Simulation summary

OFR2 run on V3Ru2Ir (C2/m) finished: volume per atom = 13.4 A^3/atom
HSE run on Ag2Al2SeS3 (C2) finished: volume per atom = 22.2 A^3/atom
r²SCAN run on TiSn2Se6 (C2/m) (remark: doubtful: it includes the strain energy of another functional's geometry) finished: formation energy from the elements = -0.67 eV per atom
PBEsol0 run on Mg2Zn4S3Te3 (P3m1) finished: calculated min. direct gap = 1.947 eV
r²SCAN run on CsNa2Sb (Fm-3m) finished: average electron effective mass = 0.30 m₀
GGA-PBEsol run on ErPdCu4 (F-43m) finished: DOS near EF (about ±0.2 eV) = 1.724 states/eV per atom, spin polarization P close to the Fermi level = -72.77 %, maximum atom-resolved spin moment = 2.584 Bohr magnetons
HSE run on RbLiHgF6 (P312) finished: DOS near EF (about ±0.2 eV) = 0.916 states/eV per atom
HSE run on mercuric silicofluoride (HgSiF6) (R-3) finished: calculated min. direct gap = 5.555 eV
LDA (VWN) run on BaCaAg4S4 (C2/m) finished: hole eff. mass (directional harmonic avg.) = 0.356 m₀
SevenNet-l3i5 (machine-learned potential) run on LuAlSi2 (P-3m1) finished: arithmetic mean of the Voigt and Reuss shear moduli = 16.41 GPa, E_Hill = 46.26 GPa, elastic stiffness coefficient c11 = 110.0 GPa, elastic stiffness coefficient c12 = 86.99 GPa, elastic stiffness coefficient c13 = 69.65 GPa, elastic stiffness coefficient c33 = 98.57 GPa
SevenNet-l3i5+D3(BJ) (machine-learned potential) run on AsNO (Cc) finished: volume per atom = 14.9 A^3/atom
r²SCAN run on RbScTe2 (R-3m) finished: a-axis lattice constant = 4.336 Å, c-axis lattice parameter = 25.35 Å, density = 4.654 g/cm3, average nearest-neighbour interatomic distance = 3.137 Å